First-principles data

crystal; space group; system; theory; remark; result; measured
Ir3Ge; I4/mcm; (101) surface plane, 8.8 Å film; optB86b-vdW; -; density of states within about 0.2 eV of the Fermi level 0.861 states/eV per atom; -
1T-CrTe2; P-3m1; freestanding sheet, 3 layers; DFT-LDA; -; "density of states within about 0.2 eV of the Fermi level 0.610 states/eV per atom; spin polarisation near the Fermi level 60.43 %; largest spin moment on one atom 2.458 μB"; -
MgTaRu2; Fm-3m; -; DFT-LDA; -; "density of states within about 0.2 eV of the Fermi level 0.754 states/eV per atom; mean Fermi velocity 4.092 10⁵ m/s"; -
BaNi2Si; R-3m; (11-20) surface, 12.0 Å film; HISS; -; density of states within about 0.2 eV of the Fermi level 0.450 states/eV per atom; -
PdAuSb2; P-3m1; (10-10) surface plane, 14.7 Å film; r2SCAN meta-GGA; -; density of states within about 0.2 eV of the Fermi level 0.443 states/eV per atom; -
Ta3Mo2; I4/mmm; -; DFT (PBEsol); -; "density of states within about 0.2 eV of the Fermi level 0.821 states/eV per atom; shear modulus (Hill average) 74.19 GPa; Young's modulus (Hill average) 201.5 GPa; elastic constant C11 382.3 GPa; elastic constant C12 161.7 GPa; elastic constant C13 168.6 GPa"; -
CoAuIn; P3m1; (11-20) surface plane, 8.9 Å film; v2-sregTM; -; "density of states within about 0.2 eV of the Fermi level 0.566 states/eV per atom; spin polarisation near the Fermi level -32.06 %; largest spin moment on one atom 1.702 μB"; -
stage-2 lithiated graphite (LiC12); -; freestanding sheet, 1 layer; r2SCAN+D3(BJ); -; density of states within about 0.2 eV of the Fermi level 0.160 states/eV per atom; -
Nb5VW4; P4/mmm; (101) surface plane, 9.4 Å film; r2SCAN+SOC; -; density of states within about 0.2 eV of the Fermi level 0.902 states/eV per atom; -
TiAgIn; -; (11-20)-cut slab, about 9 Å thick, with Hg for the outermost Ag; HSE06 hybrid DFT; -; density of states within about 0.2 eV of the Fermi level 0.657 states/eV per atom; -
NiAl5; P-3m1; (10-10) surface plane, 9.8 Å film; r2SCAN meta-GGA; -; density of states within about 0.2 eV of the Fermi level 0.429 states/eV per atom; -
LaPd7As2; I4/mmm; (100) surface plane, 4.1 Å film; HSE06 hybrid DFT; doubtful; density of states within about 0.2 eV of the Fermi level 0.448 states/eV per atom; -
HfIrAl2; Cmcm; -; rMS-RPBEl; -; density of states within about 0.2 eV of the Fermi level 0.439 states/eV per atom; -
Rh3Pd; P4/mmm; -; BLYP; -; "density of states within about 0.2 eV of the Fermi level 1.518 states/eV per atom; mean Fermi velocity 3.518 10⁵ m/s"; -
SrIn8; I4/mmm; (100) surface plane, 9.8 Å film; r2SCAN meta-GGA; doubtful: the cells may differ in a second way, such as a distortion that only some of them made, so their differences needn't come from the stated change; density of states within about 0.2 eV of the Fermi level 0.466 states/eV per atom; -
TaPd2Zn; -; (110)-cut slab, about 8 Å thick, with Co for the outermost Pd; r2SCAN meta-GGA; -; "density of states within about 0.2 eV of the Fermi level 0.552 states/eV per atom; spin polarisation near the Fermi level 8.65 %; largest spin moment on one atom 1.614 μB"; -
VW2GeSi5; Fmm2; (010) surface, 20.4 Å film; optB86b-vdW; -; density of states within about 0.2 eV of the Fermi level 0.472 states/eV per atom; -
Nb2Ru; P-3m1; (11-20) surface plane, 6.7 Å film; DFT (PBEsol); doubtful; density of states within about 0.2 eV of the Fermi level 0.921 states/eV per atom; -
Hf2ZrNbN4; P-6m2; (11-20) surface, 6.2 Å film; r2SCAN+SOC; doubtful: the average over energy may be far from the value at the Fermi level itself, and can even change the other way; density of states within about 0.2 eV of the Fermi level 0.368 states/eV per atom; -
Sc3VRu4; P4/mmm; (110) surface plane, 4.4 Å film; r2SCAN meta-GGA; -; density of states within about 0.2 eV of the Fermi level 0.677 states/eV per atom; -
MgIn6Sn2; P-3m1; (0001) surface plane, 9.9 Å film; LDA (VWN); doubtful; density of states within about 0.2 eV of the Fermi level 0.667 states/eV per atom; -
AgInSn3; C2/m; -; DFT-LDA; -; density of states within about 0.2 eV of the Fermi level 0.465 states/eV per atom; -
WRhNi6; I4/mmm; (100) surface plane, 9.1 Å film; r2SCAN meta-GGA; -; "density of states within about 0.2 eV of the Fermi level 1.082 states/eV per atom; spin polarisation near the Fermi level -37.69 %; largest spin moment on one atom 0.676 μB"; -
Ta2Ru3; I4/mmm; (110) surface plane, 8.9 Å film; DFT (PBEsol); -; density of states within about 0.2 eV of the Fermi level 0.981 states/eV per atom; -
SrMgAg; -; (100)-cut slab, about 9 Å thick (on the ordered crystal's own axes); DFT (PBEsol); -; density of states within about 0.2 eV of the Fermi level 0.575 states/eV per atom; -
Sc2SbBi; Pbcm; (100) surface plane, 8.3 Å film; rev-vdW-DF2; -; density of states within about 0.2 eV of the Fermi level 0.242 states/eV per atom; -
Ta2PtAl3; P63/mmc; (10-10) surface plane, 13.4 Å film; DFT (PBEsol); -; density of states within about 0.2 eV of the Fermi level 0.512 states/eV per atom; -
AmP; Fm-3m; -; PBEsol+D4; -; "density of states within about 0.2 eV of the Fermi level 1.564 states/eV per atom; mean Fermi velocity 1.653 10⁵ m/s; spin polarisation near the Fermi level 97.26 %; largest spin moment on one atom 5.688 μB"; -
Y2ScZr3N6; C2/m; (010) surface plane, 9.8 Å film; HISS+SOC; -; density of states within about 0.2 eV of the Fermi level 0.356 states/eV per atom; -
Ca3Cu2O5; Immm; -; r2SCAN meta-GGA; -; density of states within about 0.2 eV of the Fermi level 0.222 states/eV per atom; -
TbHg; Pm-3m; -; SCAN+rVV10; -; "density of states within about 0.2 eV of the Fermi level 5.037 states/eV per atom; mean Fermi velocity 0.771 10⁵ m/s; spin polarisation near the Fermi level -74.39 %; largest spin moment on one atom 6.078 μB"; -
UAs; Pm-3m; -; DFT (PBEsol); -; "density of states within about 0.2 eV of the Fermi level 2.359 states/eV per atom; mean Fermi velocity 1.355 10⁵ m/s; spin polarisation near the Fermi level 81.03 %; largest spin moment on one atom 2.171 μB"; UAs (rock-salt, Fm-3m): ordered moment 1.93 μB (for U, neutron scattering)